First-principles data

## trigonal Li2CoZnH6 [No. 164]
r²SCAN results
heat of formation: -0.20 eV per atom

## Ce4B4At5 [C2/m]
r²SCAN+rVV10 results
heat of formation: -1.05 eV per atom